DFT results

At the r2SCAN+D3(BJ) level, a free-standing 2D crystal of monoclinic InGeS₃ (C2/m) (thickness 1 layer) shows a ΔHf of -0.5 eV atom⁻¹. At the HSE level, orthorhombic TlFeBr₃ (thallium iron bromide) (Pnma) (remark: doubtful: it includes the strain energy of another functional's geometry) shows a ΔHf of -1.0 eV atom⁻¹. At the OFR2 level, orthorhombic Ta₆C₅N (Amm2) (remark: doubtful: it includes the strain energy of another functional's geometry) shows a ΔHf of -0.4 eV atom⁻¹. According to LDA, Hf4AlP (I422) (remark: doubtful: it includes the strain energy of another functional's geometry) has a ΔHf of -0.7 eV atom⁻¹. According to rev-vdW-DF2, Hf3TaS2Se6 (P2/m) (remark: doubtful: it includes the strain energy of another functional's geometry) has a ΔHf of -1.3 eV atom⁻¹. At the HSE level, LaPd2Rh2Hg (Imm2) (remark: doubtful: it includes the strain energy of another functional's geometry) shows a ΔHf of -0.6 eV atom⁻¹. According to SOGGA, trigonal La₂LuScO₆ (lanthanum lutetium scandium oxide) (P3m1) (remark: doubtful: it includes the strain energy of another functional's geometry) has a ΔHf of -3.4 eV atom⁻¹. According to GGA-PBEsol, monoclinic Ra₂NaAg₃Si₂S₈ (P2) has a ΔHf of -1.0 eV atom⁻¹. At the r2SCAN+SOC level, rhombohedral SrMg₄AgZn₂ intermetallic (R3̄m) shows a ΔHf of -0.1 eV atom⁻¹. At the r²SCAN level, tetragonal ordered Mg₀.₅Zn₂.₅Hf₂ (P4/mmm) shows a ΔHf of -0.2 eV atom⁻¹. According to LDA, tetragonal LaRhNiSi₂ (lanthanum rhodium nickel silicide) (I4̄m2) (remark: doubtful: it includes the strain energy of another functional's geometry) has a ΔHf of -0.9 eV atom⁻¹. According to HSE, tetragonal AgCu₄Al₂ intermetallic (I4/mmm) (remark: doubtful: it includes the strain energy of another functional's geometry) has a ΔHf of -0.2 eV atom⁻¹. According to r2SCAN+D3(BJ), a free-standing 2D crystal of orthorhombic InGaSe₃ (indium gallium selenide) (Cmc2₁) (thickness 1 layer) has a ΔHf of -0.7 eV atom⁻¹. At the AM05 level, trigonal ordered Sn₀.₅Si₀.₃₇₅Ge₀.₁₂₅ (P3m1) (remark: doubtful: it includes the strain energy of another functional's geometry) shows a ΔHf of 0.1 eV atom⁻¹. At the GGA-PBEsol level, orthorhombic EuZn₂SiGe (Cmcm) shows a ΔHf of -0.4 eV atom⁻¹. According to r²SCAN, monoclinic Mg₂Y₂Rh₄Sn₃Si (Cm) has a ΔHf of -0.8 eV atom⁻¹.